Crystal, Symmetry, Theory, Bulk modulus K [GPa], expt.
ScMg3Pt4, Pmma, r2SCAN, 138, -
rhombohedral BN, -, r2SCAN, 131, "bulk modulus = 33.4 GPa (rhombohedral, energy-dispersive XRD)"
AlCu3Li8Si4, "P-43m, No. 215", r2SCAN, 70, -
CaHg2, P6/mmm, r2SCAN, 46, -
W2O5, Pba2, r2SCAN+U, 191, -
Ni2GeSb, "P-6m2, No. 187", PBEsol, 144, -
Mg3Si(BO3)2(CO3)2, R-3, r2SCAN, 146, -
skutterudite IrAs3, -, r2SCAN, 143, bulk modulus = 150 GPa (skutterudite)